Calculated properties

Q: What does ωB97M-V//ωB97X-D3(BJ) give for the gas-phase dissociation SiCl2(py)⁺ → SiCl2 + pyridine⁺ (py: pyridine) (remark: not checked against measurements)?
A: The dissociation energy at 0 K is 2.86 eV.

Q: What does ωB97M-V//ωB97X-D3(BJ) give for the gas-phase dissociation ReOBr⁻ → ReO + Br⁻ (remark: not checked against measurements; a ground state's spin is unsure; lacks the spin-orbit correction)?
A: The dissociation energy at 0 K is 2.68 eV.

Q: What does ωB97M-V//ωB97X-D3(BJ) give for the gas-phase dissociation InMe(tBu)⁺ → InMe⁺ + tBu (remark: not checked against measurements)?
A: The dissociation energy at 0 K is 2.39 eV.

Task: estimate the ωB97M-V//ωB97X-D3(BJ) result for the gas-phase dissociation SeO2(OH)2⁻ → SeO2(OH) + OH⁻ (remark: not checked against measurements).
Answer: dissociation energy at 0 K 2.87 eV

Q: What does ωB97M-V//ωB97X-D3(BJ) give for the gas-phase dissociation WO(NMe2)2⁺ → WO(NMe2)⁺ + NMe2 (remark: not checked against measurements; a ground state's spin is unsure; spin-contaminated)?
A: The dissociation energy at 0 K is 4.94 eV.

Task: estimate the ωB97M-V//ωB97X-D3(BJ) result for the InH + Br⁺ dissociation channel of isolated InHBr⁺ (remark: not checked against measurements).
Answer: dissociation energy at 0 K 6.62 eV

Task: estimate the ωB97M-V//ωB97X-D3(BJ) result for the gas-phase dissociation InEtCl⁻ → InEt + Cl⁻ (remark: not checked against measurements).
Answer: dissociation energy at 0 K 1.36 eV

Q: What does ωB97M-V//ωB97X-D3(BJ) give for the gas-phase dissociation Nb(NEt2)⁻ → Nb⁻ + NEt2 (remark: not checked against measurements; an atom's spin-orbit lowering may be too small)?
A: The dissociation energy at 0 K is 3.19 eV.

Q: What does ωB97M-V//ωB97X-D3(BJ) give for the gas-phase dissociation SiHFBrI⁻ → SiHFI⁻ + Br (remark: not checked against measurements)?
A: The dissociation energy at 0 K is 2.43 eV.

Q: What does ωB97M-V//ωB97X-D3(BJ) give for the gas-phase dissociation c-C4H3F5⁻ (much stretched) → C4H2F5⁻ (SMILES FC1[CH]C(F)(F)C1(F)F) + H (parent molecule: 1,1,2,2,3-pentafluorocyclobutane) (remark: not checked against measurements; the ion is at best metastable)?
A: The dissociation energy at 0 K is 1.31 eV.

Q: What does ωB97M-V//ωB97X-D3(BJ) give for the gas-phase dissociation AlMeI2⁻ → AlMeI + I⁻ (remark: not checked against measurements)?
A: The dissociation energy at 0 K is 1.72 eV.

Task: estimate the ωB97M-V//ωB97X-D3(BJ) result for the gas-phase dissociation Se(NMe2)(OH)⁺ → Se(NMe2) + OH⁺ (remark: not checked against measurements).
Answer: dissociation energy at 0 K 7.79 eV

Task: estimate the ωB97M-V//ωB97X-D3(BJ) result for anion dissociation (SiFBrI2⁻ → SiBrI2⁻ + F, gas phase) (remark: not checked against measurements).
Answer: dissociation energy at 0 K 4.47 eV

Q: What does ωB97M-V//ωB97X-D3(BJ) give for the gas-phase dissociation CuMe2⁺ (rearranged) → CuMe⁺ + CH3 (remark: not checked against measurements; the double hybrid and the other functionals disagree)?
A: The dissociation energy at 0 K is 3.46 eV.

Task: estimate the ωB97M-V//ωB97X-D3(BJ) result for the gas-phase dissociation GeH2I2⁺ (rearranged) → GeHI2⁺ + H (remark: not checked against measurements).
Answer: dissociation energy at 0 K 1.66 eV

Q: What does ωB97M-V//ωB97X-D3(BJ) give for the gas-phase dissociation YCp2⁺ → YCp + Cp⁺ (remark: not checked against measurements; a ground state's spin is unsure)?
A: The dissociation energy at 0 K is 7.74 eV.

Q: What does ωB97M-V//ωB97X-D3(BJ) give for the gas-phase dissociation TaO(OMe)3⁻ → Ta(OMe)3⁻ + O (remark: not checked against measurements; the ion is at best metastable)?
A: The dissociation energy at 0 K is 7.94 eV.

Q: What does ωB97M-V//ωB97X-D3(BJ) give for anion dissociation (LaCl2I⁻ → LaClI⁻ + Cl, gas phase) (remark: not checked against measurements)?
A: The dissociation energy at 0 K is 5.55 eV.

Task: estimate the ωB97M-V//ωB97X-D3(BJ) result for H loss from CH3CHF⁺ to give C2H3F⁺ in the gas phase (parent molecule: 1-fluoroethyl radical) (remark: not checked against measurements).
Answer: dissociation energy at 0 K 3.86 eV

Q: What does ωB97M-V//ωB97X-D3(BJ) give for anion dissociation (PH2Cl⁻ → PHCl⁻ + H, gas phase) (remark: not checked against measurements)?
A: The dissociation energy at 0 K is 2.43 eV.

Q: What does ωB97M-V//ωB97X-D3(BJ) give for the gas-phase dissociation BH3(PH3)⁺ → BH2(PH3) + H⁺ (remark: not checked against measurements)?
A: The dissociation energy at 0 K is 7.89 eV.

Q: What does ωB97M-V//ωB97X-D3(BJ) give for anion dissociation (CFCl2Br⁻ → CFClBr⁻ + Cl, gas phase) (remark: not checked against measurements)?
A: The dissociation energy at 0 K is 2.23 eV.

Task: estimate the ωB97M-V//ωB97X-D3(BJ) result for the gas-phase dissociation Zr(NEtMe)2⁻ → Zr(NEtMe) + NEtMe⁻ (remark: not checked against measurements; a ground state's spin is unsure).
Answer: dissociation energy at 0 K 3.57 eV

Task: estimate the ωB97M-V//ωB97X-D3(BJ) result for the gas-phase dissociation Y(MeCp)3⁺ → Y(MeCp)2 + MeCp⁺ (remark: not checked against measurements; a ground state's spin is unsure).
Answer: dissociation energy at 0 K 5.16 eV